According to r2SCAN+rVV10, wurtzite ZnO with Ce on 4.17% of the cation sites and compensating vacancies on 4.17% of the cation sites (stress-free, one quasi-random Zn44Ce2O48 cell, single domain) has a clamped-ion piezoelectric coefficient e33 of -0.67 C m⁻², an e33^int of 1.82 C m⁻² and a clamped-ion elastic stiffness constant c33 of 311 GPa.

At the r2SCAN+rVV10 level, cadmium-doped wurtzite ZnS (50% of cation sites) (no applied stress, one SQS realization with cell contents Zn24Cd24S48, uniformly poled (one domain)) shows a clamped-ion piezoelectric coefficient e33 of -0.69 C m⁻², an e33^int of 1.07 C m⁻² and a clamped-ion elastic stiffness constant c33 of 158 GPa.